formula	space group	case	theory	result
Ta2W3C5	P-6m2	neutral C self-interstitial, 40-atom cell	HSE06	DOS within ~0.4 eV of E_F 0.263 states/eV per atom
HfSnSe2Te2	P-3m1	neutral Sn-on-Hf antisite, 24-atom cell	HSE06+D3(BJ)	DOS within ~0.4 eV of E_F 0.145 states/eV per atom
NbRh3	Pm-3m	substitutional Sn impurity at the Nb site, 11.1% Sn	SOGGA11	DOS within ~0.4 eV of E_F 0.685 states/eV per atom
Mg2Rh	P-62m	substitutional In impurity at the Mg site (12-fold site), 1 in 18	HSE06	DOS within ~0.4 eV of E_F 0.265 states/eV per atom
Zr4NiCu	I422	-	SOGGA	DOS within ~0.4 eV of E_F 1.207 states/eV per atom
orthorhombic La2CuO4	-	substitutional Sn impurity at the Cu site, 1 in 4	HSE06	DOS within ~0.4 eV of E_F 0.080 states/eV per atom
Fe7Ga	I4/mmm	neutral Fe vacancy (site 3 of 3), 32-atom cell	r2SCAN+rVV10	DOS within ~0.4 eV of E_F 0.592 states/eV per atom; spin polarization near the Fermi level -44.67 %; total spin moment per cell 69.57 μ_B; maximum atom-resolved spin moment 2.840 μ_B
Fe3Co4	R-3m	Cu substituting for Co (site 2 of 2), 1 in 16	r2SCAN	DOS within ~0.4 eV of E_F 0.464 states/eV per atom; spin polarization near the Fermi level -47.82 %; total spin moment per cell 62.24 μ_B; maximum atom-resolved spin moment 3.054 μ_B
Mg4IrPtSn2	P-6m2	substitutional Ni impurity at the Ir site, 1 in 4	r2SCAN+rVV10	DOS within ~0.4 eV of E_F 0.206 states/eV per atom
WTiSn2S8	C2/m	neutral interstitial H atom, 24-atom cell	vdW-DF3-opt1	DOS within ~0.4 eV of E_F 0.390 states/eV per atom
Ta4WSe10	-	ultrathin sheet	WC	DOS within ~0.4 eV of E_F 0.469 states/eV per atom
Cd4FeOTeSe3	P1	-	PBEsol	DOS within ~0.4 eV of E_F 0.322 states/eV per atom; spin polarization near the Fermi level -91.05 %; maximum atom-resolved spin moment 3.177 μ_B; ΔH_mix relative to Cd4FeOSe4 (I-4) and Cd4FeOTe4 (I-4) 3.918 meV atom⁻¹
LaZrNi4Ga2	P-6m2	substitutional Fe impurity at the Ni site (10-fold site), 25% Fe	PBEsol+SOC	DOS within ~0.4 eV of E_F 0.949 states/eV per atom; total spin moment per cell 1.985 μ_B; maximum atom-resolved spin moment 2.056 μ_B; maximum absolute local orbital moment 0.087 μ_B
Zr2TaC2N	P3m1	Si substituting for C (next to 3 Ta and 3 Zr), 1 in 8	r2SCAN	DOS within ~0.4 eV of E_F 0.234 states/eV per atom
MgLa2YO	P4/mmm	-	r2SCAN	DOS within ~0.4 eV of E_F 0.809 states/eV per atom
NbIr3	Pm-3m	-	HSE06	DOS within ~0.4 eV of E_F 0.250 states/eV per atom